First-principles data

C dangling bond (backed by three Si, a C adatom on the hollow site) near the interface of SiO2 on the polar faces of 4H-SiC (model 3), 0.4 Å into the amorphous SiO2 from interface 1, the Si face, (0001), of 4H-SiC against SiO2
functional: TASK
remark: one site in one model; the same calculation in HSE06 missed its lab check
transition level above valence band of 4H-SiC (0/-1): 1.72 eV

near-interface O vacancy in Al$_2$O$_3$/4H-SiC(0001), 1.8 Å into the amorphous Al2O3 from interface 2, the C face, (000-1), of 4H-SiC against Al2O3, at a site bonded to 3 Al
functional: DFT (r2SCAN)
remark: one site in one model; the glass itself may hold the carrier; includes a wider rearrangement of the stack; not converged with the cell's size; a lower structure may be missing; the same calculation in HSE06 missed its lab check
transition level above valence band of 4H-SiC (+2/+1): 0.36 eV